First-principles data

Compound & Symmetry & System & Method & Result \\
\hline
MgZnSi$_{2}$O$_{6}$ & R3 & antimony atom occupying a magnesium lattice site, on 1 of 4 sublattice sites & WC & total spin magnetic moment of the cell 1 Bohr magnetons; highest spin magnetic moment among all atomic sites 0.336 Bohr magnetons \\
CuAlPBr & R3m & nanosheet, 2-layer slab & LDA & calculated band gap 0.0 eV \\